Co3 Ni2 Ru2 (#160), point defect Cu$_{\mathrm{Ru}}$ (next to 6 Co and 6 Ru), 25% Cu doping by r²SCAN => D(E) averaged from about 0.4 eV below to about 0.4 eV above E$_{F}$ 1.099 states/eV per atom, spin polarization near E$_{F}$ -40.00 %, total spin moment per cell 15.22 Bohr magnetons, maximum atom-resolved spin moment 2.050 Bohr magnetons
Cu7 Zn2 (#189) by r²SCAN => D(E) averaged from about 0.2 eV below to about 0.2 eV above E$_{F}$ 0.275 states/eV per atom